Computed values

Within PBEsol ΔSCF on r2SCAN+rVV10 geometries, an F atom (bonded to C of the surface) of reacted ClF3 (split into CH3Cl (with CH3 from the slab, with no bond to the surface), CH3F (with CH3 from the slab, with no bond to the surface) and 2 × F (on Si)) on α-cristobalite SiO2(101) with 2.4 OSiMe3 and 2.4 OH per nm² (coverage 0.61 per nm²) (remark: its lab check passed, but had no case like this; one of several forms of this termination; other products may be lower) is found to have a F 1s core ionization energy (relative to the vacuum level of the surface with no adsorbate, calibrated using one experimental peak) of 691.64 eV.

An F atom (bonded to Ti of the surface; one of 3 alike) of reacted SF6 (split into F3S (on Si) and 3 × F (on Ti)) on pristine (001) facet of C54-type TiSi2 (adsorption density 0.64 nm⁻²) was studied in r2SCAN ΔSCF on r2SCAN+rVV10 geometries (remark: its lab check passed, but had no case like this; the thin slab distorts; the surface is metastable, as it has a lower form; other products may be lower), where its F 1s binding energy (referenced to the Fermi level, calibrated to one measured line) equals 683.83 eV.

Within PBEsol ΔSCF on r2SCAN+rVV10 geometries, an F atom (in F4W; bonded to W) of the adsorbed product of the step WF5* → WF4* + F* (earlier: WF6 dissociates at its bond to F) on pristine molybdenum (110) substrate (adsorption density 0.89 nm⁻²) (remark: its lab check passed, but had no case like this; the product may have lower forms) is found to have a F 1s binding energy (referenced to the Fermi level, calibrated to one measured line) of 684.74 eV.

An F atom (in F5Mo; bonded to Mo, and to 2 Co of the surface; one of 2 alike) of the adsorbed product of the step MoF6 → MoF5* + F* on bare Co(0001) (coverage 1.19 per nm²) was studied in PBEsol ΔSCF on r2SCAN+rVV10 geometries (remark: its lab check passed, but had no case like this; the product may have lower forms), where its F 1s binding energy (referenced to the Fermi level, calibrated to one measured line) equals 683.82 eV.